Computed values

compound & space group & system & functional & remark & result \\
\hline
zinc silicate-III & Pnma & - & rigid-ion Morse (force field) & without LO-TO splitting & top zone-centre optical mode 919 cm^-1 \\
B4N2PAs & P3m1 & under +0.75% shear between [11-20] and [0001] & PET-MAD-S 1.6 (machine-learned potential) & - & lowest Γ-point phonon frequency excluding acoustic modes (imaginary reported as negative) 138.8 cm^-1 \\
KNaCu2TeSe & C2/m & - & r2SCAN & - & ΔEf -0.70 eV per atom \\
RbLaIn2Cl6 & R3 & +1.6% isotropic strain within the (10-10) plane & r2SCAN+rVV10+SOC & - & strain energy 0.299 meV per atom; average in-plane normal stress (+ tensile, − compressive) 0.099 GPa \\
Ga2AlBP4 & Amm2 & -1.5% [010] uniaxial strain & GFN1-xTB (tight binding) & - & average volume per atom 19.5 Å³/atom \\
Sr2CaZn & P4mm & - & PBEsol+D3(BJ) & doubtful: it includes the strain energy of another functional's geometry & ΔEf -0.04 eV per atom \\
BaZrN2 & P4/nmm & P = 8 GPa & r2SCAN & - & εs 24.5 \\
Ti3Cu2 & I4/mmm & at 4 GPa & LDA & - & average volume per atom 13.5 Å³/atom \\
Ag2Mg2In2TeSe5 & P1 & - & HISS+SOC & - & computed smallest valence-to-conduction band gap at the same k-point 1.589 eV \\
Sr2MgSe3 & P-3m1 & using the Sr2MgS3 cell parameters & r2SCAN & - & mean NN distance 2.849 Å; ⟨dNN⟩ (Se site, 6-fold coordination) 2.890 Å \\
rutile tin dioxide & P42/mnm & under +3.6% shear between [001] and [110] & HISS & - & lowest Γ-point phonon frequency excluding acoustic modes (imaginary reported as negative) 139.1 cm^-1 \\
V3Nb5 & P4/mmm & - & HSE06 & - & ΔEf 0.05 eV per atom \\